We ran PBEsol on a 2D sheet of Bi2S3 (remark: doubtful: a label or description may not fit the structure that was computed) and found that its mean radius of the first coordination shell around the bismuth site is 2.771 Å.